DFT results

Formula & Space group & System & Theory & Remark & Result \\
\hline
PtNiTe$_4$ & C2/m & - & r²SCAN+D3(BJ) & - & minimum optical phonon frequency ω$_{min}$ at the Γ point (imaginary modes negative) 57.40 1/cm \\
ordered RuAs$_{1.5}$P$_{0.5}$ & Pm & - & r2SCAN & - & lattice parameter a 5.358 Å; length of lattice vector b 2.974 Å; c-axis lattice parameter 6.131 Å; theoretical density 7.784 g/cc; avg. NN distance r$_{NN}$ 2.396 Å; average distance from P to its 4 nearest neighbors 2.379 Å \\
YInGa2N4 & P3m1 & - & PBEsol & - & mean atomic volume 14.0 A^3/atom \\
LuMn$_2$O$_6$ & P$\bar{3}$1m & - & SevenNet-0 (machine-learned potential) & without LO-TO splitting & highest phonon wavenumber at q = 0 (without LO–TO splitting) 676 1/cm \\
ordered Mg$_{0.75}$Zn$_{0.25}$O & P$\bar{6}$m2 & +1% [11$\bar{2}$0] uniaxial strain & r2SCAN & - & E$_{strained}$ − E$_{unstrained}$ 0.327 meV atom⁻¹; uniaxial tensile stress (negative in compression) 1.010 GPa \\
TaW$_2$B$_6$ & R$\bar{3}$m & -1.5% [11$\bar{2}$0] uniaxial strain & r2SCAN & - & minimum optical phonon frequency ω$_{min}$ at the Γ point (imaginary modes negative) 95.70 1/cm \\
MgGaAlSe$_2$STe & P1 & - & r2SCAN & - & mean atomic volume 26.5 A^3/atom \\
NaLiCa2SbP & Pm & - & HSEsol & - & calculated band gap 1.71 eV \\
InB2P2Sb & P3m1 & - & HSE06 & doubtful & calculated band gap 0.22 eV \\
SrPbCu$_2$As$_2$ & P$\bar{3}$m1 & - & PET-OMat-S (machine-learned potential) & - & mean atomic volume 22.3 A^3/atom \\
InGa$_3$BAs$_5$ & Cm & - & PBEsol & - & mean atomic volume 21.5 A^3/atom \\
TiRhCo$_4$ & F$\bar{4}$3m & - & r2SCAN & doubtful & mean atomic volume 12.2 A^3/atom \\
ordered Cd$_{0.75}$Hg$_{0.25}$O & Pm$\bar{3}$m & - & RPA@r²SCAN & - & mixing energy relative to CdO and HgO in the Fm$\bar{3}$m structure 10.59 meV atom⁻¹ \\
V$_2$Se$_5$ & C2/c & - & r2SCAN & doubtful & formation energy per atom -0.66 eV/atom \\
Li3NbO4 & I4/mmm & at 9 GPa & r2SCAN & - & change in cell volume -6.603 % \\
La2GaSi2 & Immm & - & r²SCAN+D3(BJ) & - & mean atomic volume 23.2 A^3/atom \\